Computed values

[RPBE//rev-vdW-DF2] BBB on the (211) surface of iridium (remark: the same calculation in rev-vdW-DF2 missed its lab check): E_form using BH3 gas and H2 gas as references = -3.74 eV
[B2GP-PLYP-D3(BJ)//ωB97X-D3(BJ)] gas-phase dissociative ionization e⁻ + TiEtCl3 → TiCl3 + C2H5⁺ + 2 e⁻ (remark: not checked against measurements): 0 K thermochemical threshold energy = 10.33 eV
[rev-vdW-DF2 on r2SCAN+rVV10 geometries] one W atom on free-standing graphene with a divacancy rebuilt as three pentagons and three heptagons (remark: the same calculation in r2SCAN+rVV10 missed its lab check): binding energy at the global-minimum site with respect to the free atom, positive if bound = 3.33 eV, energy of the transition state for crossing the sheet, with the free atom as zero = -0.60 eV, energy of the most strongly bound site measured from the adatom state on the pristine sheet = -2.65 eV, energy relative to an adatom on the pristine sheet at the transition state for passing through = 0.07 eV
[TASK] interstitial H near the pseudomorphic Al0.5Ga0.5N/GaN(0001) interface, 2.4 Å into the Al0.5Ga0.5N from interface 1, the Ga face, (0001), of GaN against Al0.5Ga0.5N, bonded to 1 N at charge +1, bonded to 2 Al + 1 Ga at charge -1 (remark: one site in one model; its depth differs with its charge; the same calculation in HSE06 missed its lab check): trap energy ET − EV for the +1/-1 transition, with respect to the GaN valence band = 2.35 eV
[RPBE//rev-vdW-DF2] reaction Ta((CH3)3CN)(N(CH3)2)2* → Ta(N(CH3)2)2* + (CH3)3CN* on Si-terminated TaSi2(10-12): activation energy from the adsorbed reactant = 1.23 eV
[DFT-LDA] rock salt Al0.67Sc0.33N with Hf on 12.5% of the cation sites and compensating vacancies on 4.17% of the cation sites, stress-free, one quasi-random Al24Sc16Hf6N48 cell (remark: not checked against measurements): a-axis lattice parameter = 4.254 Å
[HSE06 ΔSCF on r2SCAN+rVV10 geometries] SiO2 (amorphous, 4.1 surface OH per nm²), C atom (in C4H10Al; bonded to 2 H, C and Al; one of 2 alike) of reacted AlEt3 (split into C4H10Al (on O) and C2H5 (on Si)), coverage 0.69 per nm² (remark: its lab check passed, but had no case like this; one small patch, and a learned potential made the glass; the surface is metastable, as it has a lower form; other products may be lower): BE(C 1s) relative to E_vac of the surface prior to adsorption (single-line experimental calibration) = 289.33 eV
[r2SCAN+rVV10] rutile TiO2 codoped with 1 Zn_Ti and 2 F_O per 8 f.u., lowest arrangement found, stress-free, space group C2/m (remark: not checked against measurements): ECN of Zn = 5.8, maximum zinc offset with respect to its site in the ideal structure = 0.00 Å, maximum oxygen offset with respect to its site in the ideal structure = 0.08 Å, maximum fluorine offset with respect to its site in the ideal structure = 0.15 Å
[r2SCAN+rVV10] rutile-structured TiO2 with Ti-site co-substitution of 1 Al and 1 Ta per 8-f.u. supercell, lowest arrangement found, (001) film at +2% biaxial strain, space group Cm (remark: not checked against measurements): strain energy relative to the unstrained cell = 27.6 meV per formula unit, mean in-plane stress (positive for tension) = 6.7 GPa
[r2SCAN meta-GGA] cubic indium oxide, vanadium replacing indium, on the In site with 6 O neighbours at a mean 2.19 Å, net spin 0 μB at charge +2 and 1 μB at charge +1 (remark: the host also self-traps holes; such energies were too low in their lab check): photon energy of vertical emission on hole capture at charge +1, if radiative = 0.45 eV
[optB88-vdW//r2SCAN+rVV10] clean W(110), reaction HfCp2Me2 → Hf(C5H5)2Me* + Me* (HfCp2Me2 = bis(cyclopentadienyl)dimethylhafnium) at a full inhibitor layer of pyridine (bound by pyridine → C5H4N* + ½ H2; 4.7 per nm²), 1.48 nm² cell (remark: not checked against measurements; the reference layer relaxed to a lower form): energy of the adsorbed products relative to the separated reactants = 0.63 eV
[r2SCAN+rVV10] hydroxylated monoclinic ZrO2(-111) facet bearing 4.5 bridging OH groups per square nanometer, reaction [C6H6N]* + Ru(tmm)(CO)3 → [C6H6N]Ru(tmm)(CO)2* + CO (Ru(tmm)(CO)3 = tricarbonyl(trimethylenemethane)ruthenium) at a full inhibitor layer of aniline (bound by aniline + OH* → C6H6N* + H2O; 2.3 per nm²), less one molecule per cell,, 1.33 nm² cell (remark: not checked against measurements): energy of the adsorbed products relative to the separated reactants = 0.57 eV
[PBE0-D3(BJ)//ωB97X-D3(BJ)] gaseous Mo(NtBu)Me2⁻, doublet, anion of: (tert-butylimido)dimethylmolybdenum (remark: a ground state's spin is unsure): electronic energy of the quartet relative to the doublet = -0.05 eV
[r2SCAN-D4/SMD//B3LYP-D4 with 12 explicit outer waters] C3H4N2 binding to [Pb(H2O)6]²⁺ in water (giving [Pb(C3H4N2)(H2O)5]²⁺ + H2O), ligand, in any protonation state: pyrazole (remark: the same calculation in ωB97M-V/SMD missed its lab check; the method's mean absolute error on like measurements is 1.9 log units): log10 of the stability constant at 25 °C = 1.4
[LDA on r2SCAN+rVV10 geometries] 180° DW on (11-20) in wurtzite-type AgI, the armchair inversion boundary (remark: not checked against measurements; a lower form on the path isn't counted): domain wall energy = 5.9 mJ/m², domain-wall migration barrier per unit area = 46.5 mJ/m²
[LAK on r2SCAN geometries] amorphous Ga2O3, O atom (bonded to 3 Ga; 3.65 Å from the defect) at an O vacancy (charge +2; the missing O was bonded to 3 Ga; nearest metals Ga at 2.4 Å, Ga at 2.4 Å, Ga at 3.0 Å, Ga at 3.2 Å and Ga at 3.5 Å) (remark: such values missed their lab check; a learned potential made the glass; includes a lasting rearrangement of the glass): ¹⁷O QCC (C_Q) = 4.15 MHz
[ωB97M-V/SMD//B3LYP-D4] the aqueous cleavage of the Hf-O bond of Hf(OH)3-OHf(OH)3 (a cluster model of HfO2) by acid hydrolysis with H3O⁺, 1 further explicit water, etchant at 1 mol/L, hydrolysis (remark: this method missed its lab check; the change with temperature is unreliable; the metal has fewer neighbors than in many solids, so may react far more easily than its film; the metal may hold too few waters; with so few waters the separated reactants lie too high, so the etchant seems too reactive; ωB97M-V's barriers on metals are below measured ones; forms with a further bridge, which can be much lower, were left out): activation free energy at 80 °C (largest rise from the reactants or any earlier minimum) = 62.1 kJ/mol, log10 of the reaction rate per bond in 1/s from the Eyring equation at 80 °C with 1 M etchant = 3.7, activation free energy at 160 °C (largest rise from the reactants or any earlier minimum) = 64.1 kJ/mol, log10 of the reaction rate per bond in 1/s from the Eyring equation at 160 °C with 1 M etchant = 5.2
[DFT (PBEsol)] Al3Sc (scandium trialuminide), densely packed, square-faceted A step on the (111) facet, L12 structure, unreconstructed, one layer high, from the vicinal (223) surface with terraces 11.6 Å wide, second lowest-energy edge termination in PBEsol at midway chemical potentials, whose least coordinated atom is Al with 7 neighbours, with 0.33 fewer Sc atoms per period than the crystal and its terraces would have: reduction in step energy per period due to relaxation = 24 meV, number of extra broken bonds per step period relative to the terraces (3.46 Å cutoff) = 4, translational period parallel to the ledge = 5.76 Å, step height = 2.35 Å
[r2SCAN+rVV10] hydroxylated monoclinic HfO2(-111) with terminal and bridging OH densities of 2.3 and 2.3 nm⁻² respectively, band of the O-H stretch of weakly hydrogen-bonded OH bonded to Hf (one mode per cell) at the reacting site before the step (O)2HfCl2* + H2O → (O)2HfCl(OH)* + HCl (earlier: HfCl4 binds at O-H and loses Cl as HCl, then the grafted group loses Cl as HCl to another O-H), 1.3 nm² cell (remark: not checked against measurements): surface-normal component of the infrared intensity per cell = 20 km/mol
[r2SCAN+rVV10] HfO2 in the antipolar Pbca phase with Sn substituting on 6.25% of cation sites and uncompensated V_O on 3.12% of O sites, stress-free, one quasi-random Hf30Sn2O62 cell: mean Bader net atomic charge on tin = 1.45 e, mean Bader net atomic charge on hafnium = 2.72 e, mean Bader net atomic charge on oxygen = -1.36 e
[PBEsol + defect scattering theory] Pd2Al3 (space group P-3m1), Pd vacancy (remark: not checked against measurements): orientationally averaged specific residual resistivity (dilute limit) = 7.44 μΩ cm per at.%
[r2SCAN+rVV10] amorphous SiBCN with 8% H (modelled as Si28B24N54C8H10), reaction Si-C + H2O → Si-OH + H-C of one molecule with one Si-C bond, at one 1.81 Å bond picked as typical, with the attacked Si bonded to 2 N and 2 C, and the leaving C to 2 B and 2 Si at angles of 81°, 104° and 132° to the bond (remark: this method missed its lab check on reaction energies; the glass is a bond-switching model; other bonds change too; this glass's gap and easiest reactions may be those of defects; the attacked bond doesn't fully break): overall reaction energy from the free gas molecule and guest-free glass to the product (negative if downhill) = 2.16 eV
[PBEsol (partly with r2SCAN force constants) + T-matrix and Boltzmann transport] wurtzite aluminum nitride (space group P63mc), B_i, charge +3, no free-carrier scattering, averaged over directions (remark: the same calculation in r2SCAN missed its lab check on dopants that give free carriers; the defect's scattering is probably a little low; from a small supercell, whose images affect the defect strongly): lattice thermal conductivity at 300 K for a defect concentration of 1 × 10¹⁷ cm⁻³ = 312 W/m-K, κL at 300 K with 1 × 10¹⁸ defects/cm³ = 303 W/m-K, lattice thermal conductivity (LTC) with 1 × 10^19 defects/cm^3 at T = 300 K = 244 W/m-K, kph (300 K, defect conc. 1e20 cm⁻³) = 118 W/m-K, lattice part of the thermal conductivity at 300 K with 1 × 10²¹ defects per cm³ = 41.9 W/m-K
[r2SCAN on r2SCAN+rVV10 geometries] bare TiN(100), surface Ti atom (bonded to H and 5 N; 0.1 Å below the adsorbate-free surface's top heavy atom) beside intact adsorbed SiH(NMe2)3, coverage 0.86 per nm²: Bader effective charge of titanium in the ground state = 1.82 e, Bader charge of Ti with the core hole (hole charge included) = 1.43 e
[PBEsol (partly with r2SCAN force constants) + T-matrix and Boltzmann transport] ZnInGaO4 (indium gallium zinc oxide) (space group R3m), Sb_In, ordered model, charge +2, no free-carrier scattering, averaged over directions (remark: the same calculation in r2SCAN missed its lab check on dopants that give free carriers; the defect's scattering is probably a little low; the real, disordered material conducts heat much less well): critical defect density nc for a 10% loss of lattice thermal conductivity (LTC) at 300 K = 1.2e+20 cm^-3
[LAK on r2SCAN geometries] amorphous In-Zn-O with In:Zn = 1:5, O atom (neighbours Zn at 2.03 Å (which has 4 O), In at 2.15 Å (5 O), In at 2.21 Å (5 O), In at 2.28 Å (6 O); 2.7 Å from the defect) at an O vacancy (charge 0; the missing O was bonded to 1 In and 3 Zn; nearest metals Zn at 1.7 Å, Zn at 1.8 Å, Zn at 2.1 Å, In at 2.2 Å and Zn at 2.9 Å) (remark: such values missed their lab check; a learned potential made the glass; it may ionize in a larger cell): ¹⁷O QCC (C_Q) = -1.21 MHz, EFG asymmetry parameter η = 0.47
[HSE06 on r2SCAN geometries] amorphous In-Ga-Zn oxide (In:Ga:Zn = 5:1:3), O atom (bonded to 2 In and 2 Zn; 3.28 Å from the defect) at an O vacancy holding one H (charge +1; as H on metal; the missing O was bonded to 2 In and 2 Zn; nearest metals Zn at 1.7 Å, In at 2.5 Å, In at 2.7 Å, Zn at 2.8 Å and Ga at 3.1 Å) (remark: such values missed their lab check; a learned potential made the glass; includes a lasting rearrangement of the glass): ¹⁷O QCC (C_Q) = 3.36 MHz
[HSE06-D3(BJ)//r2SCAN+rVV10] bare wurtzite ZnO(10-10), etch step PF3(g) → F (on 2 Zn) + PF2 (on 1 O and 1 Zn) (PF3 breaking its P-F bond), 1.34 nm² cell (remark: not checked against measurements): reaction energy ΔEr (product relative to isolated reactants) = -1.52 eV
[r2SCAN+rVV10] Zr(OiPr)4 adsorbed on hydroxylated α-Al2O3(0001), with 15.3 bridging OH per nm², coverage 0.73 per nm², intact: sum of the net atomic Bader charges over the adsorbate = 0.01 e, vacuum level shift ΔE_vac due to adsorption = -0.16 eV
[optB86b-vdW] bilayer of α-In2Se3 (fourfold side down) on α-In2Se3 (fourfold side up) midway between AcBbA BcCaB and AcBbA CaAbC stacking, at +4% biaxial strain, sites lettered from the bottom, anions in capitals (remark: not checked against measurements; sensitive to the choice of valence shells): interlayer sliding energy measured from the AcBbA BcCaB registry = 28.28 meV per unit cell, d_int (distance between the layers' facing atomic planes) = 3.100 Å
[r2SCAN meta-GGA] amorphous In-Zn-O with In:Zn = 1:2, O atom (bonded to 1 In and 3 Zn; 2.51 Å from the defect) at an O vacancy (charge 0; the missing O was bonded to 2 In and 3 Zn; nearest metals Zn at 2.0 Å, In at 2.0 Å, Zn at 2.1 Å, In at 2.2 Å and Zn at 2.5 Å) (remark: such values missed their lab check; a learned potential made the glass; it may ionize in a larger cell): ¹⁷O QCC (C_Q) = -1.62 MHz, EFG asymmetry parameter η = 0.13
[r2SCAN+rVV10] Cu2O(100) with bridging OH at an areal density of 5.6/nm², standing in for copper's native oxide, tricarbonyl(cycloheptatriene)molybdenum adsorbed, 1.43 nm² cell: adsorption-induced dipole moment per cell, positive if its positive end points away from the surface = 0.28 e Å, zero-point correction to the adsorption energy, ΔE_ZPE = 0.02 eV, ΔS_ads^harm at 250 °C, 1 bar = -192 J/(mol K)